Calculated properties

Task: estimate the HSE06 result for CoPO4 (Pna21).
Answer: theoretical energy band gap 3.1 eV